{"formula": "Ge(111) with a monolayer of H (one on each outermost Ge atom)", "case": "etch step (*Ge)GeCl3 → *GeCl + GeCl2(g) (GeCl2 leaving), lateral cell size: 1.25 nm²", "xc": "r2SCAN+rVV10", "remark": "its k-points omit Γ, so the gap may be too wide", "vacuum-referenced highest occupied eigenvalue of the slab prior to the step [eV]": -5.34, "lowest unoccupied level of the slab relative to the vacuum level before reaction [eV]": -3.85, "slab HOMO energy vs. vacuum after reaction, with any gas-phase product removed [eV]": -4.99, "bottom of the slab's unoccupied states relative to vacuum at the end of the step, with any evolved gas removed [eV]": -3.50}
{"formula": "amorphous Ta3N5 network", "case": "one He atom, at one cell's bottleneck, in a ring of 5 Ta and 5 N atoms, centred 1.65 Å from the nearest atom of the undisturbed glass, closest contact He to Ta 2.02 Å", "xc": "PBE0-D3(BJ) on r2SCAN+rVV10 geometries", "remark": "not checked against measurements; a learned potential made the glass; bonds of the glass change", "energy barrier for permeation from the gas phase to the highest saddle point on the most favourable path through the glass [eV]": 1.63, "migration barrier from the lowest-energy site to the highest saddle point on the most favorable path through the glass [eV]": 1.52}
{"formula": "α-Al2O3", "sg": "R-3c", "case": "N on O's site next to Si on Al's site, charge +1, spin 1/2, about C1 symmetry, nucleus: Al with 5 O at 1.86 to 1.97 Å and 1 N at 1.93 Å, 1.93 Å from the atom with the most spin", "xc": "r2SCAN on HSE06 geometries", "remark": "the isotropic part lacks core polarization", "²⁷Al Fermi contact coupling A_iso [MHz]": -21.9, "b(²⁷Al) = (A∥ − A_iso)/2 [MHz]": 1.10}
{"formula": "near-interfacial V_O defect with one N atom added, a-HfO2 on a-In2O3", "case": "in the amorphous HfO2, 1.0 Å away from interface 1", "xc": "r2SCAN", "remark": "one site in one model; a metastable level in HSE06; the defect moves or rebonds away from this site; includes a wider rearrangement of the stack; the same calculation in HSE06 missed its lab check", "(+4/+3) charge transition level above the a-In2O3 VBM [eV]": 1.11}